Computed values

| Crystal | Space group | System | Functional | Remark | Result |
|---|---|---|---|---|---|
| aluminum vacancy on a D022-structured Al₃Nb surface with (103) orientation and an outermost Al layer | - | ideal cut, lowest-energy termination | DFT (PBEsol) | the same calculation in r2SCAN missed its lab check on pure metals' adatoms; uses lower magnetic states in which it wasn't relaxed; this ideal face wouldn't be stable in equilibrium | migration barrier (along [010]) 0.83 eV; activation energy of diffusion, formation plus migration (along [010], stoichiometric crystal at 300 °C) 1.06 eV; migration barrier (across [010]) 1.59 eV; activation energy of diffusion, formation plus migration (across [010], stoichiometric crystal at 300 °C) 1.82 eV |
| initially bare Si0.5Ge0.5(100), with buckled dimers (p(2×2)), after adsorbing 9.8 F per nm² | - | removal of one surface atom as SiF3(g), 1.23 nm² cell | r2SCAN+rVV10 | not checked against measurements; a rebuilt layer, which a real surface needn't reach; an upper bound; one random arrangement of the alloy | removal energy (at the easiest site found, with any ligands taken from the surface) 2.89 eV |
| gas-phase reaction InMe2 → InMe + Me | - | - | ωB97M-V//PBE0-D3(BJ) | not checked against measurements | bond dissociation enthalpy at 298 K 112.3 kJ/mol; Gibbs energy of reaction at 298 K and 1 bar 78 kJ/mol; Gibbs energy of reaction at 500 K and 1 bar 53 kJ/mol; Gibbs energy of reaction at 700 K and 1 bar 27 kJ/mol |
| Zn-substituted wurtzite Al₀.₆₇Sc₀.₃₃N, 6.25% on cation sites, with 2.08% of N sites vacant to compensate | - | stress-free, one quasi-random Al29Sc16Zn3N47 cell, lowest unconstrained path found for polarization reversal in 48 formula units | r2SCAN meta-GGA | not checked against measurements | switching barrier 59.9 meV per formula unit |
| β-Si3N4(0001) with 6.0 NH2 and 6.0 NH per nm² | - | C atom (bonded to O and 2 C) of intact adsorbed hexafluoroacetylacetone (enol), coverage 0.67 per nm² | r2SCAN on r2SCAN+rVV10 geometries | at best metastable, as a reacted form is lower | Bader charge of C (ground state) 0.81 e; Bader charge of C (with the core hole, counting its charge) -0.40 e; adsorbate's gain of Bader electrons with the core hole (which overstates the charge transfer) 0.17 |
| gaseous Ge(vinyl)⁺ | - | singlet, cation of: vinylgermanium | ωB97X-D3(BJ) | - | zero-point energy 1.112 eV; lowest harmonic wavenumber 149 cm-1; highest harmonic wavenumber 3258 cm-1 |
| Ge | Fd-3m | in tension along [210], other stresses relaxed | DFT (PBEsol) | not checked against measurements | engineering tensile strain at the peak stress 17.5 % |
| Ir(111), with a quarter layer of O in fcc hollows (2×2) | - | 1.02 nm² cell | rev-vdW-DF2//r2SCAN+rVV10 | - | work function 5.85 eV |
| amorphous SiO2 with 4.1 OH per nm² | - | band of the antisymmetric Si-O stretch of O bonded to two Si (one mode per cell) at the reacting site after the step O-H* + Si(nPr)(OMe)3 → O-Si(nPr)(OMe)2* + MeOH, 1.5 nm² cell | DFT (PBEsol) | one small patch, and a learned potential made the glass; the product may have lower forms | mean length of the stretching bonds 1.623 Å |
| an isolated pair of neutral Be and Co atoms | - | lowest electronic state found | scalar-relativistic r2SCAN | - | energy of the next electron configuration found above the lowest (0.1 Å apart) 0.74 eV; energy of the next electron configuration found above the lowest (0.125 Å apart) 0.66 eV; energy of the next electron configuration found above the lowest (0.15 Å apart) 0.62 eV; energy of the next electron configuration found above the lowest (0.2 Å apart) 0.67 eV; energy of the next electron configuration found above the lowest (0.25 Å apart) 0.80 eV; energy of the next electron configuration found above the lowest (0.3 Å apart) 0.92 eV |
| hydroxylated monoclinic HfO2(-111), with 2.3 terminal OH and 2.3 bridging OH per nm² | - | Br atom (in Br2Hf; bonded to Hf) of the adsorbed product of the step O-H* + O-HfBr3* → (O)2HfBr2* + HBr (earlier: HfBr4 binds at O-H and loses Br as HBr), coverage 0.76 per nm² | PBEsol ΔSCF on r2SCAN+rVV10 geometries | its lab check passed, but had no case like this; the product may have lower forms | core-level Br 3d5/2 binding energy (from the vacuum level of the adsorbate-free surface, calibrated to one measured line) 73.90 eV |
| single Ru adatom at the triangular-microfacet B-type step edge of Ru(0001), Co-substituted at every third edge site | - | - | r2SCAN+rVV10 | this method missed its lab check on barriers; the program warned about an electronic state; functionals disagree on its spin; the added element's arrangement is assumed | hopping barrier on the upper terrace 0.596 eV; hopping barrier along the step's foot 0.612 eV; barrier for descending the step by a hop, from its upper edge 0.744 eV; Ehrlich-Schwoebel barrier by a hop (descent saddle less terrace saddle) 0.369 eV; barrier for descending the step by exchange, from its upper edge 0.197 eV; Ehrlich-Schwoebel barrier by exchange (descent saddle less terrace saddle) -0.178 eV |
| AlN(10-10), with one NH2 on each top Al and one H on each top N | - | band of the twist of NH2 bonded to Al and Hf (mixed with the bend of NH bonded to three Al; wag of NH2 bonded to Al and Hf; one mode per cell) at the reacting site after the step N-H* + HfCl4 → N-HfCl3* + HCl, 0.9 nm² cell | rev-vdW-DF2 | the product may have lower forms | harmonic wavenumber 842 cm-1 |
| the reaction CH3OH* → CH3O* + H* on Rh(111) | - | - | harmonic transition-state theory on optB88-vdW//rev-vdW-DF2 | the same calculation in rev-vdW-DF2 missed its lab check on barriers | log10 of the forward rate constant in s⁻¹ (200 °C) 5.7; log10 of the forward rate constant in s⁻¹ (300 °C) 6.9; log10 of the forward rate constant in s⁻¹ (400 °C) 7.8; log10 of the backward rate constant in s⁻¹ (300 °C, per site at unit coverages) 5.3; log10 of the reaction probability per collision from the gas (300 °C) -3.4 |
| orthorhombic (Pca2_1) HfO₂(001) ferroelectric capacitor with Nb-terminated NbN(111) electrodes at zero bias | - | 8 cation planes thick, rock-salt NbN strained to fit the film, abrupt single-domain model, polarization counted from cubic fluorite, planes counted from the interface that the polarization points away from | r2SCAN+rVV10 | not checked against measurements | density of states at the Fermi level in cation plane 7 0.0072 per eV per cation; density of states at the Fermi level in cation plane 8 0.16 per eV per cation |
| N/Ti-terminated TiN(100) with an adlayer of C atoms | - | 1.07 nm² cell | RPBE//rev-vdW-DF2 | not checked against measurements; the surface itself rearranges | mean formation energy per adsorbate (5.6 per nm², against CH4(g) and H2(g)) 3.66 eV; mean formation energy per adsorbate (9.3 per nm², against CH4(g) and H2(g)) 3.80 eV; mean formation energy per adsorbate (11.2 per nm², against CH4(g) and H2(g)) 3.84 eV |